DFT results

Task: estimate the SCAN+rVV10 result for Sn replacing Pd (SnPd) (site 1 of 2) in D022 NbPd$_{3}$ (substitution level 1/27) (remark: doubtful: it includes the strain energy of another functional's geometry).
Answer: substitutional energy 0.2 eV

Q: What does r²SCAN give for a neutral missing Ir atom (VIr) (10-fold site) in TiIrGe [P$\bar{6}$2c] (36-site supercell, all Δμ = 0 relative to the elemental phases)?
A: The ΔE$_{f}$ is 2.7 eV.

Task: estimate the PBEsol+U result for Cu replacing Cr (CuCr) in CrSnO$_{2}$ [P6$_{3}$/mmc] (substitution level 1/8).
Answer: largest on-site spin moment 3.052 Bohr magnetons

Task: estimate the r2SCAN+rVV10 result for vanadium replacing Te in tellurium dioxide (TeO$_{2}$) [C2/c] (substitution level 1/8).
Answer: net spin magnetisation per cell 1 Bohr magnetons and largest on-site spin moment 0.799 Bohr magnetons

Q: What does HSEsol give for FeCoPt(110) [I4mm] (t$_{film}$ = 5.7 Å)?
A: The calculated electronic band gap is 0.0 eV.

Task: estimate the GGA-PBEsol result for a neutral Cu vacancy (next to 8 Cu and 4 Rh) in RhPdCu6 [P4/mmm] (32-atom cell).
Answer: DOS within ~0.4 eV of E$_{F}$ 0.729 states/eV per atom

Q: What does r²SCAN give for Zr$_{2}$Ta$_{3}$Ge$_{4}$ [P2$_{1}$/c]?
A: The DOS within ~0.4 eV of E$_{F}$ is 0.348 states/eV per atom.

Task: estimate the HSE06+D3(BJ) result for Zr$_{2}$TiSnS$_{2}$Se$_{6}$ [P1].
Answer: cell volume per atom 23 Å3/atom

Task: estimate the vdW-DF-C09 result for ZnVO$_{3}$(001) [P$\bar{1}$] (t$_{film}$ = 19.9 Å).
Answer: valence band maximum below the vacuum level 4.3 eV

Q: What does GGA-PBEsol give for Fe$_{5}$Co$_{3}$Pd$_{2}$ [P4/mmm]?
A: The magnetization M is 2.0 μB/atom.

Q: What does GGA-PBEsol give for the (11$\bar{2}$0) surface plane of calcium zinc oxysulfide (CaZnOS) [P6$_{3}$mc] (t$_{film}$ = 3.7 Å)?
A: The valence band maximum below the vacuum level is 5.5 eV.

Q: What does AM05 give for Fe$_{2}$Al$_{3}$Si [Fd$\bar{3}$m] (remark: doubtful: it includes the strain energy of another functional's geometry)?
A: The ΔH$_{f}$ is -0.5 eV/atom.